DFT results

Calculations on GdCo (space group #194) with DFT (r2SCAN) yield a lead of the best altermagnetic order over the best other of -184.6 meV per magnetic atom.
With DFT (r2SCAN), we obtain for MnGeO₃ (space group #161) a lead of the best altermagnetic order over the best other of -7.4 meV per magnetic atom.
Calculations on Cu3InO6 (space group Cmmm) with r2SCAN+U yield a lead of the best altermagnetic order over the best other of 0.0 meV per magnetic atom.
Calculations on FeVO(PO₄) (space group #15) with r2SCAN+U yield a lead of the best altermagnetic order over the best other of -8.1 meV per magnetic atom.
With r2SCAN+U, we obtain for Fe₁₁O₁₆ (space group #9) a lead of the best altermagnetic order over the best other of -45.6 meV per magnetic atom.
With r2SCAN+U, we obtain for MnFeF₆ (space group #14) a lead of the best altermagnetic order over the best other of -11.1 meV per magnetic atom.
With DFT (r2SCAN), we obtain for Ba2MnTaO6 (space group P42/mmc) a lead of the best altermagnetic order over the best other of -78.4 meV per magnetic atom.
With r2SCAN+U, we obtain for VO(OH) (space group #7) a lead of the best altermagnetic order over the best other of -34.7 meV per magnetic atom.
With r2SCAN+U, we obtain for CuAl₂O₄ (space group #132) a lead of the best altermagnetic order over the best other of -0.4 meV per magnetic atom.
Calculations on SrCoGe (space group I41md) with DFT (r2SCAN) yield a lead of the best altermagnetic order over the best other of -91.6 meV per magnetic atom.
Calculations on NiTeO₄ (space group #113) with r2SCAN+U yield a lead of the best altermagnetic order over the best other of -7.6 meV per magnetic atom.
Calculations on AlV2O4 (space group Imma) with r2SCAN+U yield a lead of the best altermagnetic order over the best other of -14.3 meV per magnetic atom.